First-principles data

1. Si(110) with an on-top H monolayer (one per top Si) plus an additional 0.8 HF per nm², recoil ejection of F from the surface, kick along the outward normal to the F atom, which has 1 F-Si bond to the surface and is outermost, 1.25 nm² cell at 0 K, one trajectory after a recoil of 7.243 eV: r2SCAN molecular dynamics surface-normal KE of F (t = 6.53 fs) 5.70 eV, surface-normal KE of F (t = 14.21 fs) 3.82 eV, surface-normal KE of F (t = 23.13 fs) 2.48 eV, surface-normal KE of F (t = 33.63 fs) 1.70 eV, surface-normal KE of F (t = 45.63 fs) 1.26 eV, surface-normal KE of F (t = 60.63 fs) 1.00 eV
2. Pt (space group Fm-3m), Pd on Pt's site at the top of the slip by 1/6[11-2] on (111): PBEsol on r2SCAN geometries (remark: not checked against measurements) E_seg at the site nearest the fault plane, negative for binding -0.003 eV, E_seg at the most stable site near the fault, negative for binding -0.011 eV
3. clean W(110) surface, band of the antisymmetric W-C stretch of C bonded to O and three W (mixed with the skeletal bend at C bonded to O and three W; the lower in wavenumber of 2 such; one mode per cell) at the reacting site after the step Mo(CO)6 → Mo(CO)5* + CO*, 1.1 nm² cell: rev-vdW-DF2 (remark: the product may have lower forms) mean bond length ⟨r⟩ of the stretching bonds 2.348 angstrom
4. hydroxylated alpha-Al2O3 (0001) surface with 15.3 bridging OH groups per square nanometre, reaction O-H* + O-SiH(NMe2)2* → (O)2SiH(NMe2)* + HNMe2 (later ligand exchange; following O-H* + SiH(NMe2)3 → O-SiH(NMe2)2* + HNMe2; the grafted Si is bonded to one O of the surface), 1.37 nm² cell: RPBE//r2SCAN+rVV10 (remark: not checked against measurements) reaction energy to separated products at the most favorable site found -0.74 eV
5. clean monoclinic ZrO2(001), ordered monolayer of the carboxylic acid C7H6O2 (R-COOH → RCOO* + H*, R = phenyl, H* on a surface anion), 3.73 molecules per nm², 1 per cell: BEEF-vdW on rev-vdW-DF2 geometries (remark: this kind of calculation missed its lab check; such changes were mostly too negative; the surface may rebuild to a lower form; includes a rearrangement of the surface) ΔΦ (vacuum level shift, no band bending) -1.91 eV
6. amorphous Ga2O3 (a-Ga2O3), Ga atom (bonded to 4 O; 3.27 Å from the defect) at an O vacancy holding one H (charge -1; as H on metal; the missing O was bonded to 3 Ga; nearest metals Ga at 1.7 Å, Ga at 1.9 Å, Ga at 2.1 Å, Ga at 3.1 Å and Ga at 3.3 Å): r²SCAN (remark: such values missed their lab check; a learned potential made the glass; metals trap two of the electrons; includes a lasting rearrangement of the glass; the sign means little, as η is near 1) ⁷¹Ga quadrupolar coupling constant C_Q 16.6 MHz, quadrupolar asymmetry parameter η_Q 0.92
7. theta-TaN(0001) terminated by Ta, ordered monolayer of the phosphonic acid C8H19O3P (R-PO(OH)2 → RPO3H* + ½ H2, R = octyl), 3.36 molecules per nm², 1 per cell: r2SCAN+rVV10 on rev-vdW-DF2 geometries (remark: this kind of calculation missed its lab check; such changes were mostly too negative; a packing that reacted further is lower, so the layer may not last) work function shift relative to the uncoated surface -3.19 eV
8. Co (space group P63/mmc), cleavage through a sheet of interstitial B in the (0001) plane, 4.78 B per nm² or 1 per 4 primitive cells of the plane, neutral cell, cut between atomic planes 1.98 Å apart: r2SCAN+rVV10 on rescaled PBEsol geometries (remark: not checked against measurements; a lower form of the guests in the crystal wasn't tried) segregation energy per B atom from the bulk to the relaxed fracture surface (negative for an embrittler) -0.01 eV, relative change in relaxed work of separation with respect to the pure crystal -0.1 %, relaxed work of separation W_sep (both surfaces combined) 5.07 J/m2
9. OH adlayer on Al-terminated NiAl(100), 1.0 nm² cell: rev-vdW-DF2 (remark: not checked against measurements; the surface itself rearranges) average formation energy per adsorbate with respect to H2O and H2 gases, 13.1 adsorbates/nm² -1.71 eV, average formation energy per adsorbate with respect to H2O and H2 gases, 17.1 adsorbates/nm² -1.37 eV
10. low-density amorphous SiO2, reaction Si-O + H2 → Si-H + H-O of one molecule with one Si-O bond, lowest found in a search over such bonds: PBE0-D3(BJ) on r2SCAN+rVV10 geometries (remark: the same calculation in r2SCAN+rVV10 missed its lab check on reaction energies; the glass is a bond-switching model) ΔE_r with respect to the isolated gas molecule and the empty glass host (exothermic if < 0) 0.27 eV
11. HfO2-on-SiO2 dielectric stack on the (001) surface of silicon, Si atom (bonded to 1 O at 1.61 Å and 3 Si at 2.33 to 2.35 Å; bonded to the added O; 7.5 Å into the Si from the Si/SiO2 interface at the channel's upper face) at interstitial O (charge 0; 6.5 Å into the Si from the Si/SiO2 interface at the channel's upper face) in a stack: r2SCAN ΔSCF on HSE06 geometries (remark: atoms' shifts narrowly missed their lab check; one small model of the interface; the frozen core made Si's shifts 12% too large in test molecules) E_B(Si 2p, with defect) − E_B(Si 2p, same atom without defect) 0.57 eV
12. bare monoclinic HfO2(-111), ligand transfer O* + SOF2 → O-SOF* + F*, which hands F to a top Hf atom (originally bonded to 6 O), 1.31 nm² cell: r2SCAN+rVV10 Bader charge of the reacting Hf atom at the transition state 2.76 e, Bader charge of the reacting O atom at the transition state -1.24 e, Bader charge of the reacting S atom at the transition state 2.35 e, Bader charge of the reacting F atom at the transition state -0.65 e
13. cobalt disilicide (CoSi2) (space group Fm-3m), P trapped at a vacancy of Co, P next to 8 Si: r²SCAN minimum P-Si distance 2.46 angstrom, off-center displacement of P from the vacancy at the nearest ideal Co site 0.00 angstrom
14. conversion of adsorbed HCOOH to adsorbed HCOO plus adsorbed hydrogen on Ru(0001) covered beforehand by 1.3 hfac per nm², 1.59 nm² cell, hfac: hexafluoroacetylacetonate: r2SCAN+rVV10//rev-vdW-DF2 (remark: the same calculation in rev-vdW-DF2 missed its lab check on clean surfaces' barriers) E_a,rev (from separately adsorbed products) 1.63 eV
15. amorphous InGaZnO4 with a surface OH density of 6.9 nm⁻², band of the symmetric Si-O stretch of O bonded to C and Si (mixed with the O-C stretch of CH2 bonded to C and O; Ga-O stretch of O bonded to Ga and Si; one mode per cell) at the reacting site after the step O-H* + Si(OEt)4 → O-Si(OEt)3* + EtOH, 1.2 nm² cell: r2SCAN+rVV10 (remark: not checked against measurements; one small patch, and a learned potential made the glass; the product may have lower forms) per-cell infrared absorption intensity for light polarized normal to the surface 1.1 km/mol
16. w-aluminum nitride, defect pair of Y incorporated on the Al sublattice and Zn incorporated on the Al sublattice, charge +1, spin 1, about C1 symmetry, nucleus: N with 3 Al at 1.86 to 1.90 Å and 1 Zn at 1.93 Å, 2.95 Å from the atom with the most spin: HSE06 p-orbital spin population in the atom's PAW sphere 0.140 electrons
17. neighbouring Nb_W + F_S defect pair in a free-standing 2H-WS2 monolayer: rev-vdW-DF2 (remark: not checked against measurements) formation energy when neutral (from bcc Nb, F2 gas, bcc W and α-S) -2.32 eV
18. a parallel bilayer of GaSe-type AlSe on ZrS2 sliding from AbC AbbA to AbC BccB stacking, sites lettered from the bottom, anions in capitals, strained to a common lattice: r2SCAN+rVV10 (remark: not checked against measurements) lattice parameter 3.710 angstrom, ZrS2 layer strain (biaxial) 0.90 %, biaxial strain of the GaSe-type AlSe layer -0.84 %, change in the vacuum-to-vacuum electric potential difference, top minus bottom -25.8 mV, switchable 2D polarization (half the absolute change in out-of-plane dipole moment per unit area) 0.114 pC/m, interlayer binding energy (in AbC AbbA stacking) 15.79 meV/Å²
19. amorphous indium gallium zinc oxide with an atomic ratio of In:Ga:Zn = 3:1:2, hydroxyl's O at interstitial H (charge +1): r2SCAN ΔSCF (remark: a learned potential made the glass; some sites aren't minima in HSE06; some sites include a lasting rearrangement of the glass) 1σ spread of the O 1s core-level binding-energy shift over 29 sites 0.37 eV
20. clean Cu2O(111) surface, N atom (bonded to 2 C, and to Cu of the surface) of intact adsorbed pyridine, coverage 0.81 per nm²: r2SCAN on r2SCAN+rVV10 geometries (remark: another termination may be more stable; the surface is metastable, as it has a lower form; includes a rearrangement of the slab; less sure, as electrons probably drifted into a level that the hole pulls down) q_Bader(N) with the core hole (hole charge included) -1.20 e, Bader electrons gained by the adsorbate upon core-hole creation (overestimates the charge transfer) 0.38
21. a rearranged form of hydroxylated tetragonal SrTiO3(001), SrO-ended, with OH that bridge two Sr and lattice OH, after replacing 0.8 OH per nm² by Cl, 1.21 nm² cell: r2SCAN+rVV10 VBM of the upper half of the slab vs. vacuum -5.68 eV, E_LUMO − E_vac for the upper half of the slab -3.11 eV
22. hafnon (hafnium orthosilicate), Sc incorporated on the Hf sublattice: r²SCAN unpaired-electron count n_unp at a net charge of 0 1, unpaired-electron count n_unp at a net charge of -1 0.0
23. adsorbate-free W2N(001) (tetragonal, β-Mo2N prototype), ordered monolayer of the amine C4H11N (R-NH2 → RNH2*, R = butyl): optB88-vdW on rev-vdW-DF2 geometries (remark: not checked against measurements; the uncoated surface has a lower, rebuilt form; a small difference, which magnifies errors) ΔE per added molecule (3.64 → 5.46 molecules/nm², ΔE < 0 favorable) -1.6 eV
24. diffusion of the N self-interstitial along the Σ17 (410)[001] symmetric tilt grain boundary in rock-salt TiN: r²SCAN (remark: not checked against measurements) segregation energy referenced to the identical defect in bulk TiN (negative values favor segregation) -4.73 eV
25. (2×1) Si0.5Ge0.5(100) with one fluorine atom chemisorbed on each atom of the surface dimers, etch step F2(g) → F (on a further Ge and a further Si) + F (on the site's neighbour Si), with the surface's Ge-Si parted (the first reaction of F2 near the Ge-Si back bond of (*Ge)(*Si)(*SiF)GeF), at a site with one Ge that starts bonded to F at 1.75, Si at 2.40, Si at 2.47 and Ge at 2.44 Å, 1.22 nm² cell: HSE06-D3(BJ)//r2SCAN+rVV10 (remark: its k-points omit Γ, so the gap may be too wide; one random arrangement of the alloy) calculated E_gap (thin slab, incl. surface states, before reaction) 1.82 eV, vacuum-referenced highest occupied eigenvalue of the slab prior to the step -7.39 eV, energy of the lowest unoccupied state of the initial slab, referenced to vacuum -5.56 eV, calculated E_g of the thin slab with adsorbed products, surface states included 1.62 eV
26. amorphous In-Ga-Zn oxide (In:Ga:Zn = 1:4:1), O atom (bonded to 1 In and 3 Ga; 3.22 Å from the defect) at interstitial H (charge -1; as a hydroxyl; nearest metals Ga at 2.5 Å, Ga at 2.5 Å, Ga at 2.7 Å, Ga at 2.9 Å and Zn at 2.9 Å): r²SCAN (remark: not checked against measurements; a learned potential made the glass; metals trap two of the electrons, and in HSE06 such forms are almost never as stable as charge +1; includes a lasting rearrangement of the glass; without the cell's charged background, about 0.2 eV higher per unit of positive charge; with the core hole its sign may differ) initial-state O 1s core-level binding energy shift relative to the O average in the defect-free film -0.21 eV, initial-state ΔBE(O 1s) vs. the same atom without the defect -0.71 eV
27. Ge(100)-(2×1) with every dimer capped by one OH and one H, the OH groups aligned on one side of the row, surface Ge atom (bonded to O and Ge, and to 2 O of the adsorbate; 1.2 Å below the adsorbate-free surface's top heavy atom) beside reacted O3 (split into O (on Ge) and O2 (on Ge)), coverage 0.78 per nm²: r2SCAN on r2SCAN+rVV10 geometries (remark: other products may be lower) Ge Bader charge (ground state) 1.75 e, q_Bader(Ge) with the core hole (hole charge included) 1.85 e
28. M-phase (P21/c) ZrO2 (-111) film with 6 layers of metal ions and vacuum on both sides, bare, doped with 1 Ca for Zr and 1 O vacancy per 44 Å² cell, dopants in the second cation layer: r2SCAN+rVV10 (remark: not checked against measurements; includes a move of the O vacancy to the surface) E_sol per Ca (rocksalt CaO → monoclinic ZrO2) 0.481 eV per Ca, doping-induced change in the vacuum level difference (dopant-side surface minus opposite surface) -0.67 eV
29. layered hexagonal (held flat) AlN with Be on 12.5% of the cation sites and Zr on 12.5% of the cation sites, stress-free, one quasi-random Al36Be6Zr6N48 cell: r2SCAN+rVV10 (remark: not checked against measurements) a-axis lattice constant 3.308 angstrom, lattice constant c 4.294 angstrom
30. dangling bond of Si3≡Si• type near the Si(001)/HfO2 interface, 0.7 Å into the Si from interface 2, the lower (001) face of Si against HfO2, total charge 0, reaction: Si• + H2S → Si-SH + H: RPBE (remark: one path at one site in one model; the released atom ends up bonded, not free; the reactants have a lower arrangement; not checked against measurements) initial-state energy on the reaction path, measured from the bare neutral dangling bond and isolated H2S 1.19 eV
31. amorphous Ga-Zn mixed oxide with a molar Ga-to-Zn ratio of 2:1, O atom (neighbours Ga at 1.83 Å (which has 4 O), Ga at 1.93 Å (4 O), Ga at 2.11 Å (5 O); 1.51 Å from the defect) at an O vacancy (charge +2; the missing O was bonded to 3 Ga; nearest metals Ga at 1.9 Å, Ga at 1.9 Å, Ga at 2.1 Å, Ga at 3.2 Å and Zn at 3.5 Å): r2SCAN with half a core hole (remark: such values missed their lab check; a learned potential made the glass; includes a lasting rearrangement of the glass) O K-edge absorption onset shift relative to the same atom without the defect 0.08 eV, defect-induced shift of the same atom's O K-edge absorption centroid -0.98 eV
32. reaction MoO2(acac)2* + O* → MoO2(acac)* + CH3C(O)2CHC(CH3)O* on Mo(110) precovered with 4.6 O per nm², 1.75 nm² cell, acac: acetylacetonate: harmonic transition-state theory on optB88-vdW//rev-vdW-DF2 (remark: the same calculation in rev-vdW-DF2 missed its lab check on clean surfaces' barriers; the barrier may be too high, as the path starts above the reactants' lowest state; the path may rise further; only an estimate, as no saddle converged; may be too fast, as any rise to the separated fragments isn't counted) log10 of the forward rate constant in s⁻¹ at 200 °C, per site at unit coverages -17.0, log10 of the forward rate constant in s⁻¹ at 300 °C, per site at unit coverages -11.7, log10 of the forward rate constant in s⁻¹ at 400 °C, per site at unit coverages -7.9